DFT results

D023 Pd3Tl, hole carriers / r2SCAN+SOC (remark: The undoped crystal's own electrons and holes change the coefficient by 10 μV/K or more up to 10²¹ per cm³ at 300 K, up to 10²¹ at 600 K and up to 10²¹ at 900 K, and the second set's often at heavier doping and lower temperature too. Those values, of which some even have their sign reversed, hang on the overlap, and on giving electrons and holes the same relaxation time) / absolute Seebeck coefficient S(T = 900 K) at doping level N = 1e+18 cm⁻³ -12 μV/K / absolute Seebeck coefficient S(T = 900 K) at doping level N = 1e+19 cm⁻³ -12 μV/K / absolute Seebeck coefficient S(T = 900 K) at doping level N = 1e+20 cm⁻³ -11 μV/K / absolute Seebeck coefficient S(T = 900 K) at doping level N = 1e+21 cm⁻³ -3 μV/K
silver molybdenum oxide Ag2MoO4 [Fd-3m, cubic] / r²SCAN / wavenumber of the most intense infrared band 783 cm-1 / band strength A of the most intense IR absorption 3645 km/mol / total infrared intensity 4053 km/mol / maximum polar-mode LO frequency ωLO 861 cm-1